r²SCAN predicts that the (10-11) surface of Y5Ge3 (space group P63/mcm) has a γ_surf of 1.35 J/m².